| Formula | Case | Functional | Remark | Binding energy of occupied level 6 counted down from the HOMO, degenerate levels counted once [eV] |
|---|---|---|---|---|
| gaseous Ge(O)H2 | name: dihydridooxogermanium | G0W0@ωB97X-D3(BJ)//ωB97X-D3(BJ) | not checked against measurements | 28.0 |